{"compound": "the aqueous cleavage of the Si-O bond of Si(OSiH3)(OH)2-OSiH3 (a cluster model of SiO2) by water (helped by NH4⁺)", "system": "3 further explicit waters, etchant at 1 mol/L, associative path", "method": "PBE0-D3(BJ)/SMD//B3LYP-D4", "remark": "this method missed its lab check", "ΔG of the reactant complex vs. separated reactants (25 °C) [kJ mol⁻¹]": 13.4, "relative Gibbs energy of intermediate 1 (adduct, 25 °C, separated reactants = 0) [kJ mol⁻¹]": 66.0, "Gibbs energy ΔG of transition state 2 (transfer of hydrogen) relative to the infinitely separated reactants at 25 °C [kJ mol⁻¹]": 89.4, "G_rel of intermediate 2 (adduct, 25 °C, reference: reactants at infinite separation) [kJ mol⁻¹]": 87.6, "Int3 adduct free energy vs. free reactants (25 °C) [kJ mol⁻¹]": 76.5, "relative Gibbs energy of TS4 (Si-O bond breaking, 25 °C, separated reactants set to zero) [kJ mol⁻¹]": 80.7}
{"compound": "B-O bond cleavage in [BF(OH)2-OH]⁻ by HF in aqueous solution", "system": "3 further explicit waters, etchant at 1 mol/L, dissociative path", "method": "LC-ωPBE-D3(BJ)/SMD//B3LYP-D4", "remark": "this method missed its lab check", "ΔG of the reactant complex vs. separated reactants (25 °C) [kJ mol⁻¹]": 4.7, "Gibbs energy of the first transition state relative to the separated reactants (B-O breaks, 25 °C) [kJ/mol]": 35.8, "Gibbs energy of the reaction intermediate referenced to the infinitely separated reactants (after bond scission, with no group in its place, 25 °C) [kJ mol⁻¹]": -2.1, "Gibbs energy at 25 °C of the second transition state, where the boron–fluorine bond forms, referenced to infinitely separated reactants [kJ mol⁻¹]": 33.7, "ΔG of the product complex vs. separated reactants (25 °C) [kJ mol⁻¹]": -11.8}
{"compound": "neutral aqueous hydrolysis of the Si–N linkage in a Si(OSiH3)2(OH)-NHSiH3 cluster representing silicon oxynitride", "system": "3 further explicit waters, in pure water, associative path", "method": "PBE0-D3(BJ)/SMD//B3LYP-D4", "remark": "this method missed its lab check", "ΔG of the reactant complex vs. separated reactants (25 °C) [kJ mol⁻¹]": 7.6, "Gibbs free energy of the first transition state (Si-O bond formation) relative to the separated reactants at 25 °C [kJ mol⁻¹]": 53.1, "relative Gibbs energy of intermediate 1 (adduct, 25 °C, separated reactants = 0) [kJ mol⁻¹]": 51.2, "G_rel of intermediate 2 (adduct, 25 °C, reference: reactants at infinite separation) [kJ mol⁻¹]": 76.5, "Int3 adduct free energy vs. free reactants (25 °C) [kJ mol⁻¹]": 25.9, "ΔG of the product complex vs. separated reactants (25 °C) [kJ mol⁻¹]": -20.2}
{"compound": "Si–O bond cleavage in Si(OH)3-OTi(OH)3 (titanium silicate cluster model) by HF2⁻ in aqueous solution", "system": "3 further explicit waters, etchant at 1 mol/L, associative path", "method": "LC-ωPBE-D3(BJ)/SMD//B3LYP-D4", "remark": "this method missed its lab check; includes the metal's uptake of water; the metal may hold too few waters; forms with a further bridge, which can be much lower, were left out", "ΔG of the reactant complex vs. separated reactants (25 °C) [kJ mol⁻¹]": -0.8, "Gibbs free energy of the first transition state (Si-F bond formation and H transfer) relative to the separated reactants at 25 °C [kJ mol⁻¹]": 51.1, "ΔGIM relative to the sum of the isolated reactants (adduct intermediate, T = 25 °C) [kJ mol⁻¹]": 23.9, "Gibbs energy at 25 °C of the second transition state, where the silicon–oxygen bond breaks, referenced to infinitely separated reactants [kJ mol⁻¹]": 39.9, "ΔG of the product complex vs. separated reactants (25 °C) [kJ mol⁻¹]": 11.6}
{"compound": "aqueous cleavage of the Si-C bond of Si(OH)3-C2H5 (a cluster model of a low-k film, as made or after a plasma) by water", "system": "3 further explicit waters, in pure water, dissociative path", "method": "r2SCAN-D4/SMD//B3LYP-D4", "remark": "this method missed its lab check", "ΔG of the reactant complex vs. separated reactants (25 °C) [kJ mol⁻¹]": 9.3, "Gibbs energy of the first transition state relative to the separated reactants (Si-C breaks and 3 H transfers, 25 °C) [kJ/mol]": 178.0, "Gibbs energy of the reaction intermediate referenced to the infinitely separated reactants (after bond scission, with no group in its place, 25 °C) [kJ mol⁻¹]": 103.3, "ΔG of the product complex vs. separated reactants (25 °C) [kJ mol⁻¹]": -83.3}
{"compound": "Si–O bond cleavage in Si(CH3)3-OSi(OH)3 (silylated oxide or low-k film cluster model) by HF2⁻ in aqueous solution", "system": "3 further explicit waters, etchant at 1 mol/L, associative path", "method": "ωB97M-V/SMD//B3LYP-D4", "remark": "this method missed its lab check", "ΔG of the reactant complex vs. separated reactants (25 °C) [kJ mol⁻¹]": 10.5, "ΔGIM relative to the sum of the isolated reactants (adduct intermediate, T = 25 °C) [kJ mol⁻¹]": 84.7, "ΔG of the product complex vs. separated reactants (25 °C) [kJ mol⁻¹]": 14.6}
{"compound": "OH⁻-mediated Y–O bond scission in the Y2O3 model cluster Y(OH)2(H2O)-OY(OH)2(H2O) in water", "system": "3 further explicit waters, etchant at 1 mol/L, hydrolysis", "method": "r2SCAN-D4/SMD//B3LYP-D4", "remark": "this method missed its lab check; includes the metal's uptake of water; the metal may hold too few waters; forms with a further bridge, which can be much lower, were left out", "ΔG of the reactant complex vs. separated reactants (25 °C) [kJ mol⁻¹]": -76.7, "transition-state Gibbs energy with respect to the separated reactants (Y–O scission, 25 °C) [kJ mol⁻¹]": -46.0, "ΔG of the product complex vs. separated reactants (25 °C) [kJ mol⁻¹]": -50.4}
{"compound": "wet-etch step in which aqueous F⁻ breaks the Si-Ge bond of the SiGe cluster model SiH(OH)2-GeH3", "system": "3 further explicit waters, etchant at 1 mol/L, associative path", "method": "LC-ωPBE-D3(BJ)/SMD//B3LYP-D4", "remark": "this method missed its lab check", "ΔG of the reactant complex vs. separated reactants (25 °C) [kJ mol⁻¹]": 15.7, "Gibbs free energy of the first transition state (Si-F bond formation) relative to the separated reactants at 25 °C [kJ mol⁻¹]": 49.7, "relative Gibbs energy of intermediate 1 (adduct, 25 °C, separated reactants = 0) [kJ mol⁻¹]": 37.8, "ΔG of the second intermediate vs. separated reactants (bond broken, new group bound to the center, 25 °C) [kJ mol⁻¹]": 27.7, "free energy of the H-transfer transition state TS3 relative to the isolated reactants at 25 °C [kJ mol⁻¹]": 32.0, "ΔG of the product complex vs. separated reactants (25 °C) [kJ mol⁻¹]": -57.9}
{"compound": "aqueous oxidation of the Si-H bond of Si(OSiH3)3-H (a cluster model of silicon's native oxide) by H2O2 with HF", "system": "3 further explicit waters, etchant at 1 mol/L, its parts already together, multistep oxidation", "method": "PBE0-D3(BJ)/SMD//B3LYP-D4", "remark": "this method missed its lab check", "ΔG of the reactant complex vs. separated reactants (25 °C) [kJ mol⁻¹]": 32.6, "ΔGIM relative to the sum of the isolated reactants (adduct intermediate, T = 25 °C) [kJ mol⁻¹]": 80.8, "G(TS2) − G(separated reactants) for H–O bond making, Si–H and O–O bond breaking and H transfer at 25 °C [kJ mol⁻¹]": 103.0, "ΔG of the product complex vs. separated reactants (25 °C) [kJ mol⁻¹]": -426.0}
{"compound": "hydrolysis of the Si–N bond in the silicon nitride cluster model Si(NH2)2(OH)-NH2 by water in aqueous solution", "system": "3 further explicit waters, in pure water, associative path", "method": "ωB97M-V/C-PCM//B3LYP-D4", "remark": "this method missed its lab check", "ΔG of the reactant complex vs. separated reactants (25 °C) [kJ mol⁻¹]": 15.7, "G(TS1) − ΣG(isolated reactants) at 25 °C (Si–O bond formation and 2 H transfers) [kJ mol⁻¹]": 70.1, "ΔGIM relative to the sum of the isolated reactants (adduct intermediate, T = 25 °C) [kJ mol⁻¹]": -1.5, "Gibbs energy at 25 °C of the second transition state, where the silicon–nitrogen bond breaks, referenced to infinitely separated reactants [kJ mol⁻¹]": 0.1, "ΔG of the product complex vs. separated reactants (25 °C) [kJ mol⁻¹]": -48.2}
{"compound": "aqueous cleavage of the Si-Si bond of Si(BH3⁻)(SiH3)(OH)-SiH3 (a cluster model of silicon with boron) by OH⁻", "system": "3 further explicit waters, etchant at 1 mol/L, associative path", "method": "LC-ωPBE-D3(BJ)/SMD//B3LYP-D4", "remark": "this method missed its lab check; continuum solvation is poor at so high a charge", "ΔG of the reactant complex vs. separated reactants (25 °C) [kJ mol⁻¹]": 14.1, "Gibbs free energy of the first transition state (Si-O bond formation) relative to the separated reactants at 25 °C [kJ mol⁻¹]": 86.4, "relative Gibbs energy of intermediate 1 (adduct, 25 °C, separated reactants = 0) [kJ mol⁻¹]": 78.8, "ΔG of the second intermediate vs. separated reactants (bond broken, new group bound to the center, 25 °C) [kJ mol⁻¹]": 35.4, "free energy of the H-transfer transition state TS3 relative to the isolated reactants at 25 °C [kJ mol⁻¹]": 37.1, "ΔG of the product complex vs. separated reactants (25 °C) [kJ mol⁻¹]": -62.0}
{"compound": "Ge-Ge bond-breaking step in germanium etching by aqueous F⁻ (cluster model GeH(OH)2-GeH3)", "system": "3 further explicit waters, etchant at 1 mol/L, associative path", "method": "ωB97M-V/C-PCM//B3LYP-D4", "remark": "this method missed its lab check", "ΔG of the reactant complex vs. separated reactants (25 °C) [kJ mol⁻¹]": 20.6, "relative Gibbs energy of intermediate 1 (adduct, 25 °C, separated reactants = 0) [kJ mol⁻¹]": 28.8, "ΔG(TS2, Ge–Ge cleavage) vs. separated reactants at 25 °C [kJ mol⁻¹]": 93.3, "ΔG of the second intermediate vs. separated reactants (bond broken, new group bound to the center, 25 °C) [kJ mol⁻¹]": 91.9, "ΔG‡ for Ge-O bond formation via TS3 measured from the separated reactants at 25 °C [kJ mol⁻¹]": 94.2, "INT3 free energy at 25 °C referenced to infinitely separated reactants (after bond scission, with a new group on the reaction center) [kJ mol⁻¹]": 84.9}
{"compound": "aqueous cleavage of the Si-N bond of Si(NH2)2F-NHSiH3 (a cluster model of silicon nitride) by HO2⁻ (keeping its O-O bond)", "system": "3 further explicit waters, etchant at 1 mol/L, associative path", "method": "ωB97M-V/SMD//B3LYP-D4", "remark": "this method missed its lab check", "ΔG of the reactant complex vs. separated reactants (25 °C) [kJ mol⁻¹]": 13.2, "Gibbs free energy of the first transition state (Si-O bond formation) relative to the separated reactants at 25 °C [kJ mol⁻¹]": 30.3, "relative Gibbs energy of intermediate 1 (adduct, 25 °C, separated reactants = 0) [kJ mol⁻¹]": -9.8, "G_rel of intermediate 2 (adduct, 25 °C, reference: reactants at infinite separation) [kJ mol⁻¹]": 29.5, "free energy at 25 °C of the third activated complex (cleavage of the Si-N bond) with the separated reactants taken as zero [kJ mol⁻¹]": 36.1, "ΔG of the product complex vs. separated reactants (25 °C) [kJ mol⁻¹]": -28.2}
{"compound": "the aqueous cleavage of the Si-O bond of Si(CH3)2F-OSiH3 (a cluster model of a low-k organosilicate) by water", "system": "3 further explicit waters, in pure water, associative path", "method": "DLPNO-CCSD(T)/CBS//B3LYP-D4 plus ωB97M-V/SMD solvation", "remark": "this method missed its lab check", "ΔG of the reactant complex vs. separated reactants (25 °C) [kJ mol⁻¹]": 28.8, "G(TS1) − ΣG(isolated reactants) at 25 °C (Si–O bond formation and 2 H transfers) [kJ mol⁻¹]": 121.1, "ΔGIM relative to the sum of the isolated reactants (adduct intermediate, T = 25 °C) [kJ mol⁻¹]": 105.1, "ΔG of the product complex vs. separated reactants (25 °C) [kJ mol⁻¹]": 34.2}
{"compound": "aqueous cleavage of the Ge-Ge bond of Ge(GeH3)(OH)2-GeH3 (a cluster model of germanium) by HF with H3O⁺", "system": "3 further explicit waters, etchant at 1 mol/L, its parts already together, associative path", "method": "ωB97M-V/C-PCM//B3LYP-D4", "remark": "this method missed its lab check", "ΔG of the reactant complex vs. separated reactants (25 °C) [kJ mol⁻¹]": 2.4, "G(TS1) − ΣG(isolated reactants) at 25 °C (Ge–F bond formation and 2 H transfers) [kJ mol⁻¹]": 26.6, "relative Gibbs energy of intermediate 1 (adduct, 25 °C, separated reactants = 0) [kJ mol⁻¹]": -0.7, "Gibbs free energy change from the separate reactants to transition state 2 (Ge–Ge bond rupture with 2 H transfers) at 25 °C [kJ mol⁻¹]": 158.9, "ΔG of the second intermediate vs. separated reactants (bond broken, new group bound to the center, 25 °C) [kJ mol⁻¹]": 162.1, "ΔG of the product complex vs. separated reactants (25 °C) [kJ mol⁻¹]": -0.4}
{"compound": "the aqueous cleavage of the Si-O bond of SiF2-O in the ring SiF2O(SiH2O)3 (a cluster model of SiO2) by HF with H3O⁺", "system": "3 further explicit waters, etchant at 1 mol/L, its parts already together, associative path", "method": "PBE0-D3(BJ)/SMD//B3LYP-D4", "remark": "this method missed its lab check", "ΔG of the reactant complex vs. separated reactants (25 °C) [kJ mol⁻¹]": 34.4, "Gibbs free energy of the first transition state (Si-F bond formation and H transfer) relative to the separated reactants at 25 °C [kJ mol⁻¹]": 60.1, "relative Gibbs energy of intermediate 1 (adduct, 25 °C, separated reactants = 0) [kJ mol⁻¹]": 47.6, "G_rel of intermediate 2 (adduct, 25 °C, reference: reactants at infinite separation) [kJ mol⁻¹]": 52.8, "Int3 adduct free energy vs. free reactants (25 °C) [kJ mol⁻¹]": 58.7, "ΔG of the product complex vs. separated reactants (25 °C) [kJ mol⁻¹]": 48.0}
{"compound": "breaking of the Si–C bond in Si(OH)2F-CH2SiH3 (model cluster for SiC or SiCO) by aqueous HF", "system": "3 further explicit waters, etchant at 1 mol/L, direct path with no adduct", "method": "ωB97M-V/C-PCM//B3LYP-D4", "remark": "this method missed its lab check", "ΔG of the reactant complex vs. separated reactants (25 °C) [kJ mol⁻¹]": 22.3, "Gibbs energy of the transition state relative to the separated reactants (Si-F forms, Si-C breaks and 3 H transfers, 25 °C) [kJ/mol]": 162.7, "ΔG of the product complex vs. separated reactants (25 °C) [kJ mol⁻¹]": -71.6}
{"compound": "the aqueous cleavage of the Sc-N bond of Sc(OH)2(H2O)-NHSc(OH)2(H2O) (a cluster model of ScN) by H3PO4", "system": "3 further explicit waters, etchant at 1 mol/L, a path on which the metal first binds the new group", "method": "r2SCAN-D4/SMD//B3LYP-D4", "remark": "this method missed its lab check; includes the metal's uptake of water; the metal may hold too few waters; forms with a further bridge, which can be much lower, were left out", "ΔG of the reactant complex vs. separated reactants (25 °C) [kJ mol⁻¹]": -106.5, "Gibbs free energy of the first transition state (Sc-O bond formation) relative to the separated reactants at 25 °C [kJ mol⁻¹]": -98.9, "free-energy difference at 25 °C (first intermediate, with the bond intact and a non-water entering group attached to the metal, minus separated reactants) [kJ mol⁻¹]": -136.1, "Gibbs energy at 25 °C of the second transition state, where the scandium–oxygen bond forms, referenced to infinitely separated reactants [kJ mol⁻¹]": -107.9, "ΔG(IM2) relative to isolated reactants (bond unbroken, new metal-bound group other than H₂O, T = 25 °C) [kJ mol⁻¹]": -142.7, "ΔG of the product complex vs. separated reactants (25 °C) [kJ mol⁻¹]": -198.1}
{"compound": "acid attack by aqueous H3O⁺ on PH(O)(OCH2CH3)-OCH2CH3 that hydrolyzes its P-O bond", "system": "3 further explicit waters, etchant at 1 mol/L, associative path", "method": "PBE0-D3(BJ)/SMD//B3LYP-D4", "remark": "this method missed its lab check; probably too high, as the hydronium must stay beside the bond", "ΔG of the reactant complex vs. separated reactants (25 °C) [kJ mol⁻¹]": 14.9, "Gibbs free energy of the first transition state (P-O bond formation) relative to the separated reactants at 25 °C [kJ mol⁻¹]": 124.1, "relative Gibbs energy of intermediate 1 (adduct, 25 °C, separated reactants = 0) [kJ mol⁻¹]": 97.1, "Gibbs energy ΔG of transition state 2 (transfer of hydrogen) relative to the infinitely separated reactants at 25 °C [kJ mol⁻¹]": 98.0, "G_rel of intermediate 2 (adduct, 25 °C, reference: reactants at infinite separation) [kJ mol⁻¹]": 98.8}
{"compound": "the aqueous cleavage of the Si-O bond of Si(OH)3-OH by HF2⁻ with NH4⁺", "system": "3 further explicit waters, etchant at 1 mol/L, its parts already together, associative path", "method": "ωB97M-V/SMD//B3LYP-D4", "remark": "this method missed its lab check", "ΔG of the reactant complex vs. separated reactants (25 °C) [kJ mol⁻¹]": 12.0, "Gibbs free energy of the first transition state (Si-F bond formation and H transfer) relative to the separated reactants at 25 °C [kJ mol⁻¹]": 48.4, "relative Gibbs energy of intermediate 1 (adduct, 25 °C, separated reactants = 0) [kJ mol⁻¹]": 37.3, "G_rel of intermediate 2 (adduct, 25 °C, reference: reactants at infinite separation) [kJ mol⁻¹]": 26.9, "free energy at 25 °C of the third activated complex (cleavage of the Si-O bond) with the separated reactants taken as zero [kJ mol⁻¹]": 27.5, "ΔG of the product complex vs. separated reactants (25 °C) [kJ mol⁻¹]": 2.3}
{"compound": "reaction SiH2(OH)-Si(SiH3)3 + HF (Si-Si cleavage, aqueous, Si cluster model)", "system": "3 further explicit waters, etchant at 1 mol/L, associative path", "method": "LC-ωPBE-D3(BJ)/SMD//B3LYP-D4", "remark": "this method missed its lab check", "ΔG of the reactant complex vs. separated reactants (25 °C) [kJ mol⁻¹]": 17.0, "G(TS1) − ΣG(isolated reactants) at 25 °C (Si–F bond formation and 2 H transfers) [kJ mol⁻¹]": 52.4, "relative Gibbs energy of intermediate 1 (adduct, 25 °C, separated reactants = 0) [kJ mol⁻¹]": 51.3, "ΔG of the second intermediate vs. separated reactants (bond broken, new group bound to the center, 25 °C) [kJ mol⁻¹]": 60.6, "ΔG of the product complex vs. separated reactants (25 °C) [kJ mol⁻¹]": -71.1}
{"compound": "aqueous cleavage of the Ge-Ge bond of GeH2(GeH3)-GeH3 (a cluster model of germanium) by HF with HCl", "system": "3 further explicit waters, etchant at 1 mol/L, its parts already together, direct path with no adduct", "method": "LC-ωPBE-D3(BJ)/SMD//B3LYP-D4", "remark": "this method missed its lab check", "ΔG of the reactant complex vs. separated reactants (25 °C) [kJ mol⁻¹]": 28.9, "activation free energy with respect to the isolated reactants at 25 °C (Ge–Ge scission with Ge–F formation and 2 H transfers) [kJ mol⁻¹]": 172.2, "ΔG of the product complex vs. separated reactants (25 °C) [kJ mol⁻¹]": 34.8}
{"compound": "aqueous Si–F bond breaking by H2O with HF as promoter in Si(SiH3)3–F (cluster model for Si following halogen-based etching)", "system": "3 further explicit waters, etchant at 1 mol/L, associative path", "method": "LC-ωPBE-D3(BJ)/SMD//B3LYP-D4", "remark": "this method missed its lab check", "ΔG of the reactant complex vs. separated reactants (25 °C) [kJ mol⁻¹]": 27.4, "ΔGIM relative to the sum of the isolated reactants (adduct intermediate, T = 25 °C) [kJ mol⁻¹]": 49.1, "ΔG(TS2, Si–F cleavage + H transfer) vs. separated reactants at 25 °C [kJ mol⁻¹]": 66.2, "ΔG of the product complex vs. separated reactants (25 °C) [kJ mol⁻¹]": 39.2}
{"compound": "Si–C bond cleavage in the SiC or SiCO cluster model Si(OH)2F-CH2SiH3 by OH⁻ in aqueous solution", "system": "3 further explicit waters, etchant at 1 mol/L, associative path", "method": "LC-ωPBE-D3(BJ)/SMD//B3LYP-D4", "remark": "this method missed its lab check", "ΔG of the reactant complex vs. separated reactants (25 °C) [kJ mol⁻¹]": -16.2, "G(TS1) − ΣG(isolated reactants) at 25 °C (Si–O bond formation and 2 H transfers) [kJ mol⁻¹]": 43.5, "ΔGIM relative to the sum of the isolated reactants (adduct intermediate, T = 25 °C) [kJ mol⁻¹]": 6.4, "Gibbs free energy of TS2 (Si–C bond cleavage with H transfer) relative to the separated reactants at 25 °C [kJ mol⁻¹]": 111.5, "ΔG of the product complex vs. separated reactants (25 °C) [kJ mol⁻¹]": -89.7}
{"compound": "aqueous cleavage of the Si-O bond of Si(OH)-O at a corner of the cube Si8O12, whose other corners bear H (a cluster model of SiO2) by F⁻", "system": "3 further explicit waters, etchant at 1 mol/L, associative path", "method": "LC-ωPBE-D3(BJ)/SMD//B3LYP-D4", "remark": "this method missed its lab check", "ΔG of the reactant complex vs. separated reactants (25 °C) [kJ mol⁻¹]": 6.6, "Gibbs free energy of the first transition state (Si-F bond formation) relative to the separated reactants at 25 °C [kJ mol⁻¹]": 117.9, "ΔGIM relative to the sum of the isolated reactants (adduct intermediate, T = 25 °C) [kJ mol⁻¹]": 7.2, "Gibbs energy at 25 °C of the second transition state, where the silicon–oxygen bond breaks, referenced to infinitely separated reactants [kJ mol⁻¹]": 73.4, "ΔG of the product complex vs. separated reactants (25 °C) [kJ mol⁻¹]": 30.4}
{"compound": "the aqueous cleavage of the Si-P bond of SiH2(OH)-PH2 (a cluster model of phosphorus-doped silicon) by HF2⁻", "system": "3 further explicit waters, etchant at 1 mol/L, associative path", "method": "r2SCAN-D4/SMD//B3LYP-D4", "remark": "this method missed its lab check", "ΔG of the reactant complex vs. separated reactants (25 °C) [kJ mol⁻¹]": 13.2, "ΔGIM relative to the sum of the isolated reactants (adduct intermediate, T = 25 °C) [kJ mol⁻¹]": 28.9, "ΔG(TS2, Si–P cleavage + H transfer) vs. separated reactants at 25 °C [kJ mol⁻¹]": 26.5, "ΔG of the product complex vs. separated reactants (25 °C) [kJ mol⁻¹]": -75.1}
{"compound": "aqueous cleavage of the Si-O bond of Si(OH)2(O⁻)-OSiH3 (a cluster model of SiO2 in an alkali) by water", "system": "3 further explicit waters, in pure water, associative path", "method": "r2SCAN-D4/SMD//B3LYP-D4", "remark": "this method missed its lab check", "ΔG of the reactant complex vs. separated reactants (25 °C) [kJ mol⁻¹]": -27.4, "Gibbs free energy of the first transition state (Si-O bond formation) relative to the separated reactants at 25 °C [kJ mol⁻¹]": 25.0, "ΔGIM relative to the sum of the isolated reactants (adduct intermediate, T = 25 °C) [kJ mol⁻¹]": 1.8, "Gibbs energy at 25 °C of the second transition state, where the silicon–oxygen bond breaks, referenced to infinitely separated reactants [kJ mol⁻¹]": 21.0, "ΔG of the product complex vs. separated reactants (25 °C) [kJ mol⁻¹]": -29.3}
{"compound": "H3PO4-assisted hydrolysis of the Si–N bond of SiH-NH at a corner of the Si4(NH)6 cage (silicon nitride cluster model, other corners H-terminated) in aqueous solution", "system": "3 further explicit waters, etchant at 1 mol/L, associative path", "method": "ωB97M-V/C-PCM//B3LYP-D4", "remark": "this method missed its lab check", "ΔG of the reactant complex vs. separated reactants (25 °C) [kJ mol⁻¹]": 9.9, "ΔGIM relative to the sum of the isolated reactants (adduct intermediate, T = 25 °C) [kJ mol⁻¹]": 10.0, "ΔG of the product complex vs. separated reactants (25 °C) [kJ mol⁻¹]": -111.3}
{"compound": "aqueous cleavage of the Si-Si bond of SiH2(OH)-SiH2CH3 (a cluster model of carbon-doped silicon) by HF2⁻", "system": "3 further explicit waters, etchant at 1 mol/L, associative path", "method": "DLPNO-CCSD(T)/CBS//B3LYP-D4 plus ωB97M-V/SMD solvation", "remark": "this method missed its lab check", "ΔG of the reactant complex vs. separated reactants (25 °C) [kJ mol⁻¹]": 21.9, "Gibbs free energy of the first transition state (Si-F bond formation) relative to the separated reactants at 25 °C [kJ mol⁻¹]": 66.8, "ΔGIM relative to the sum of the isolated reactants (adduct intermediate, T = 25 °C) [kJ mol⁻¹]": 37.4, "Gibbs free energy change from the separate reactants to transition state 2 (Si–Si bond rupture with 2 H transfers) at 25 °C [kJ mol⁻¹]": 99.6, "ΔG of the product complex vs. separated reactants (25 °C) [kJ mol⁻¹]": -110.8}
{"compound": "H2SO4-promoted Si–N hydrolysis of the silicon nitride model cluster Si(NH2)3-N(SiH3)2 in water", "system": "3 further explicit waters, etchant at 1 mol/L, its parts already together, associative path", "method": "LC-ωPBE-D3(BJ)/SMD//B3LYP-D4", "remark": "this method missed its lab check", "ΔG of the reactant complex vs. separated reactants (25 °C) [kJ mol⁻¹]": -27.6, "Gibbs free energy of the first transition state (Si-O bond formation) relative to the separated reactants at 25 °C [kJ mol⁻¹]": -21.7, "relative Gibbs energy of intermediate 1 (adduct, 25 °C, separated reactants = 0) [kJ mol⁻¹]": -48.6, "G_rel of intermediate 2 (adduct, 25 °C, reference: reactants at infinite separation) [kJ mol⁻¹]": -96.1, "free energy of the H-transfer transition state TS3 relative to the isolated reactants at 25 °C [kJ mol⁻¹]": -52.5, "Int3 adduct free energy vs. free reactants (25 °C) [kJ mol⁻¹]": -52.1}
{"compound": "aqueous cleavage of the Si-N bond of Si(SiH3)(NH2)2-NHSiH3 (a cluster model of silicon-rich nitride) by H3PO4", "system": "3 further explicit waters, etchant at 1 mol/L, associative path", "method": "r2SCAN-D4/SMD//B3LYP-D4", "remark": "this method missed its lab check", "ΔG of the reactant complex vs. separated reactants (25 °C) [kJ mol⁻¹]": -9.7, "relative Gibbs energy of intermediate 1 (adduct, 25 °C, separated reactants = 0) [kJ mol⁻¹]": -65.8, "Gibbs free energy of TS2 (2 H transfers) relative to the separated reactants at 25 °C [kJ mol⁻¹]": -34.9, "G_rel of intermediate 2 (adduct, 25 °C, reference: reactants at infinite separation) [kJ mol⁻¹]": -40.0, "ΔG(TS3, 3 H transfers) vs. separated reactants at 25 °C [kJ mol⁻¹]": -7.1, "Int3 adduct free energy vs. free reactants (25 °C) [kJ mol⁻¹]": -42.9}
{"compound": "Ge-Ge oxidation in Ge(GeH3)(SiH3)(OH)-GeH3 (SiGe model cluster) by H2O2(aq)", "system": "3 further explicit waters, etchant at 1 mol/L, multistep oxidation", "method": "PBE0-D3(BJ)/SMD//B3LYP-D4", "remark": "this method missed its lab check", "ΔG of the reactant complex vs. separated reactants (25 °C) [kJ mol⁻¹]": 16.7, "ΔGIM relative to the sum of the isolated reactants (adduct intermediate, T = 25 °C) [kJ mol⁻¹]": 110.6, "Gibbs free energy change from the separate reactants to transition state 2 (Ge–O bond formation, Ge–Ge and O–O bond rupture, H transfer) at 25 °C [kJ mol⁻¹]": 134.5, "ΔG of the product complex vs. separated reactants (25 °C) [kJ mol⁻¹]": -335.8}